We ran SevenNet-l3i5 (machine-learned potential) on a neutral As-on-In antisite (site 4 of 6) in In6Ga2PAs7 in Pm (32-atom cell, from the pure elements) and found that its formation energy is 1.31 eV.
We ran DFT-PBEsol on a neutral O interstitial in K2MoO4 in Fd-3m (28-atom cell, from the pure elements) and found that its formation energy is 0.93 eV.
We ran r²SCAN+D3(BJ) on the neutral point defect V_O in PbMgO2 in P4mm (32-atom cell, from the pure elements) (remark: doubtful: it includes the strain energy of another functional's geometry) and found that its formation energy is 4.98 eV.
When the neutral point defect V_P in marcasite-type ruthenium diphosphide in Pnnm (24-atom cell, Ru-rich) is calculated with DFT-r2SCAN, the formation energy is 2.46 eV.
We ran PET-OMAD-S (machine-learned potential) on the neutral point defect Mg_Cd in D019 CdMg3 (24-atom cell, Cd-rich) and found that its formation energy is 0.51 eV.
We ran DFT (LDA) on the neutral point defect V_Co in spinel cobalt chromite in Fd-3m (28-atom cell, from the pure elements) (remark: doubtful: it includes the strain energy of another functional's geometry) and found that its formation energy is 0.20 eV.
When the neutral point defect V_S (4-fold site) in hexagonal copper monosulfide (36-atom cell, S-rich) is calculated with DFT-PBEsol, the formation energy is 2.00 eV.
We ran PBE+D3(BJ) on the neutral point defect V_Ga (site 3 of 4) in Ga4Se3S in R3m (32-atom cell, from the pure elements) and found that its formation energy is 2.80 eV.
We ran DFT (LDA) on the neutral point defect Hf_i in ZrHfC2 in R-3m (28-atom cell, from the pure elements) (remark: doubtful: it includes the strain energy of another functional's geometry) and found that its formation energy is 8.20 eV.
We ran WC on the neutral point defect V_Si (site 1 of 2) in ZrHfSi2O8 in I-4m2 (36-atom cell, from the pure elements) (remark: doubtful: it includes the strain energy of another functional's geometry) and found that its formation energy is 14.75 eV.
When the neutral point defect Si_Ge in Zn2SiGeAs4 in I-4 (40-atom cell, from the pure elements) is calculated with r²SCAN+D3(BJ), the formation energy is -0.21 eV.
When the neutral point defect V_Rb (site 1 of 8) in rubidium (Rb) in P1 (24-atom cell, from the pure elements) is calculated with DFT-r2SCAN (remark: doubtful: it includes the strain energy of another functional's geometry), the formation energy is 0.23 eV.
We ran PET-MAD-S 1.6 (machine-learned potential) on the neutral point defect Al_Cu in Al3CuPt in P3m1 (30-atom cell, from the pure elements) and found that its formation energy is 1.22 eV.
When a neutral Ni vacancy in delta-Al3Ni2 in P-3m1 (30-atom cell, Ni-rich) is calculated with DFT-PBE, the formation energy is 2.01 eV.
When a neutral Te vacancy (site 1 of 2) in Hg3STe2 in P3m1 (24-atom cell, from the pure elements) is calculated with DFT-PBE, the formation energy is 1.72 eV.
We ran DFT-PBEsol on a neutral Si interstitial in fluorite-type CoSi2 in Fm-3m (24-atom cell, Co-rich) and found that its formation energy is 2.93 eV.
When a neutral C vacancy in BaC2N2S2 in C2/c (28-atom cell, from the pure elements) is calculated with DFT-PBEsol, the formation energy is 1.82 eV.
When the neutral point defect V_Ge (next to 4 Ge) in SiGe in I-4m2 (30-atom cell, Si-rich) is calculated with SCAN (remark: doubtful: it includes the strain energy of another functional's geometry), the formation energy is 3.11 eV.
When a neutral As vacancy (site 8 of 10) in InGaAl8As10 in P1 (40-atom cell, from the pure elements) is calculated with DFT-PBE, the formation energy is 3.87 eV.
We ran DFT-PBE on the neutral point defect Sr_i in Au3PtSr4As4 in P63/mmc (24-atom cell, from the pure elements) (remark: doubtful) and found that its formation energy is 2.72 eV.
We ran PET-MAD-S 1.6+D3(BJ) (machine-learned potential) on the neutral point defect H_i in SnHfSe4 in P-3m1 (24-atom cell, from the pure elements) and found that its formation energy is 0.57 eV.
When the neutral point defect V_S in manganese(II) sulfide (MnS) in Cmc21 (32-atom cell, S-rich) is calculated with DFT-PBE, the formation energy is 3.74 eV.
We ran PET-OMAD-S (machine-learned potential) on the neutral point defect V_Cu in θ-Ga2Cu (24-atom cell, Ga-rich) and found that its formation energy is 0.13 eV.
We ran AM05 on a neutral Ge vacancy (next to 2 Ge and 2 Sn) in SnSi3Ge4 in Pm (32-atom cell, from the pure elements) (remark: doubtful: it includes the strain energy of another functional's geometry) and found that its formation energy is 1.08 eV.